{"formula": "interstitial Hf near the monoclinic HfO2(001)/amorphous SiO2 interface", "case": "on the a-SiO2 side, 1.1 Å from interface 2, bonds to O: 5 at charge +4, 6 at charge -2", "xc": "HSE06", "remark": "one site in one model; includes a wider rearrangement of the stack; the defect moves or rebonds away from this site; not converged with the cell's size; this method missed its lab check", "transition level above valence band of monoclinic HfO2 (+4/+2) [eV]": 3.20, "transition level below conduction band of monoclinic HfO2 (+4/+2) [eV]": 2.48, "transition level above valence band of amorphous SiO2 (+4/+2) [eV]": 3.81, "transition level below conduction band of amorphous SiO2 (+4/+2) [eV]": 3.66}